DFT results

Calculations on Zn_Si in cubic CoSi₂ (space group Fm-3m, no. 225) with DFT (r2SCAN) yield a QTAIM atomic charge q(Zn) of 0.36 e, a Zn site moment, m(Zn) of 0 μ_B, a relaxation volume of 3.2 Å3, a shortest Zn-Co interatomic distance of 2.37 angstrom and a shortest Zn-Si interatomic distance of 2.67 angstrom. Calculations on Zn_i in amorphous Ru₇₂B₂₈ (geometry-optimized from the largest cavities, site average) with DFT (r2SCAN) (remark: a learned potential made the glass) yield a net atomic charge of Zn at its resting site from Bader analysis of 0.34 e, a QTAIM atomic volume of Zn at the equilibrium position of 10.3 Å3, a Zn magnetic moment at the energy minimum of 0 μ_B and a minimum interatomic distance to Zn at its resting site of 2.22 angstrom.